Computed values

formula  space group  system  method  remark  result
cubic InAs  F-43m, cubic  He interstitial at the (111) ISF, charge 0, relative to its lowest site in the bulk  PBEsol on rescaled r2SCAN geometries (VASP)  not checked against measurements  site energy (1.9 Å from the fault's middle towards the anion face, beside 3 In and 3 As) -0.143 eV
Ag  Fm-3m  Mg on Ag's site at the intrinsic stacking fault on (111), relative to its site in the bulk  PBEsol on rescaled r2SCAN geometries (VASP)  not checked against measurements  site energy (1.2 Å from the fault's middle, in hexagonal stacking) -0.020 eV; site energy (3.6 Å from the fault's middle, in cubic stacking) -0.006 eV
GaAs  F-43m  Te on As's site at the antiphase boundary on (110), after sliding sideways from the ideal structure, charge +1, relative to its site in the bulk  HSE06 on r2SCAN geometries (VASP)  not checked against measurements  site energy (1.1 Å from the fault's middle, beside 1 As and 3 Ga) 0.188 eV; site energy (3.0 Å from the fault's middle, beside 4 Ga) 0.006 eV; site energy (5.0 Å from the fault's middle, beside 4 Ga) 0.002 eV
SiC  P63mc  V on Si's site at the double Shockley stacking fault (6,2) on (0001), 4H polytype, Zhdanov numbers counted towards the Si face, charge +1, relative to its cubic site in the bulk on the polar fault's lower-energy side  HSE06 on r2SCAN geometries (VASP)  not checked against measurements; uncertain by about 0.01 eV from the potential step across the fault  site energy (0.9 Å from the fault's middle towards the anion face, in cubic stacking) 0.070 eV; site energy (1.6 Å from the fault's middle towards the cation face, in cubic stacking) 0.134 eV; site energy (3.5 Å from the fault's middle towards the anion face, in cubic stacking) 0.022 eV
cubic Si  Fd-3m, cubic  Al_Si at the (111) CTB, charge 0, with its carrier, as in a heavily doped crystal, relative to its site in the bulk  r2SCAN (VASP)  not checked against measurements  site energy (1.2 Å from the fault's middle, in hexagonal stacking) -0.063 eV; site energy (2.0 Å from the fault's middle, in cubic stacking) -0.055 eV; site energy (4.3 Å from the fault's middle, in cubic stacking) -0.014 eV; site energy (5.1 Å from the fault's middle, in cubic stacking) -0.009 eV; site energy (7.5 Å from the fault's middle, in cubic stacking) -0.001 eV
cubic Al3Sc  Pm-3m, cubic  Pd_Sc at the (111) CTB, a mirror twin, relative to its site in the bulk  PBEsol on rescaled r2SCAN geometries (VASP)  not checked against measurements; the reference site may not be converged; a lower structure may be missing  site energy (0.0 Å from the fault's middle, beside 12 Al) -0.062 eV; site energy (2.3 Å from the fault's middle, beside 12 Al) -0.235 eV
cubic InP  F-43m, cubic  Sc_In at the (111) CTB, a rotation twin, charge 0, relative to its site in the bulk  HSE06 on r2SCAN geometries (VASP)  not checked against measurements  site energy (1.3 Å from the fault's middle towards the anion face, in hexagonal stacking) -0.029 eV; site energy (2.1 Å from the fault's middle towards the cation face, in cubic stacking) -0.023 eV
cubic GaP  F-43m, cubic  Mg_Ga at the (111) CTB, a rotation twin, charge -1, relative to its site in the bulk on the polar fault's lower-energy side  HSE06 on r2SCAN geometries (VASP)  not checked against measurements; uncertain by about 0.005 eV from the potential step across the fault  site energy (1.2 Å from the fault's middle towards the anion face, in hexagonal stacking) -0.023 eV; site energy (2.0 Å from the fault's middle towards the cation face, in cubic stacking) -0.019 eV